Calculated properties

Crystal, Symmetry, System, Functional, Calculated minimum direct band gap [eV]
BaSb2O6, P-31m, "(11-20) surface, 5.4 Å film", DFT-PBE, 2.486
rhombohedral MoS2, -, "free-standing 2D crystal, 2 layers", HSE06@PBE, 2.267